Computed values

| compound | symmetry | theory | shear modulus [GPa] | Young's modulus [GPa] |
|---|---|---|---|---|
| silver bismuth selenide | #164 | r2SCAN+rVV10 | 18 | 51 |